Calculated properties

formula & space group & functional & avg. distance from Sm to its 9 NNs [angstrom] \\
\hline
Lu3S8Sm & P1, #1 & GGA-PBEsol & 2.881 \\
samarium disulfide & P2_1/c, #14 & GGA-PBEsol & 2.905 \\